PET-OMat-S+D3(BJ) (machine-learned potential) predicts that a Sb-for-Si substitution in Ba₃Ga₃Si₂NbO₁₄ in P321, #150 (1 in 4) has a substitution energy of 6.2 eV.
DFT (PBEsol) predicts that a N-for-O substitution in Cs₂TeO₂F₄ in C2/m, #12 (1 in 8) has a substitution energy of 4.9 eV.
rVV10 predicts that a Re-for-Mo substitution (site 2 of 2) in WTiMo₂S₈ in Pmm2, #25 (1 in 4) has a substitution energy of 0.3 eV.
SOGGA11 gives Fe substituting for Rh in Zr5Rh2Pt in Fmmm (1 in 8) (remark: doubtful: it includes the strain energy of another functional's geometry) a substitution energy of 1.1 eV.